NaTaO3 (R3m); r²SCAN; magnetization M: 0.00 μB per atom
CrPTe₃ (C2/m, no. 12); r2SCAN+rVV10; magnetization M: 0.57 μB per atom
SnTi₂SrO₆ (R3m, no. 160); r²SCAN; magnetization M: 0.00 μB per atom
GaInO₃ (R-3, no. 148); r²SCAN; magnetization M: 0.00 μB per atom
ZrHoO₃ (Pnma, no. 62); r²SCAN (remark: 4f moments left out); magnetization M: 0.00 μB per atom
Hg₂SbF₆ (C2/m, no. 12); r2SCAN+D4; magnetization M: 0.00 μB per atom
matlockite-type barium hydride bromide; r²SCAN; magnetization M: 0.00 μB per atom
SnMg₂P₂ (P-3m1, no. 164); r²SCAN; magnetization M: 0.00 μB per atom
Cu2ZnSnS4 (Pmn21); r²SCAN; magnetization M: 0.00 μB per atom
RhTcSb₂ (Pmn2₁, no. 31); r2SCAN+rVV10; magnetization M: 0.00 μB per atom
PbSnS2 (Pmc21); r2SCAN+rVV10; magnetization M: 0.00 μB per atom
Cd₂(HCO₂)₃(OH) (P1, no. 1); r²SCAN; magnetization M: 0.00 μB per atom